Computed values

At the r2SCAN level, Hf<sub>8</sub>Pd<sub>3</sub>Cu in #123 shows a width of the photon-energy range with hyperbolic dispersion of 0.00 eV and an average interband ε₂ between 800 and 2500 nm of 32.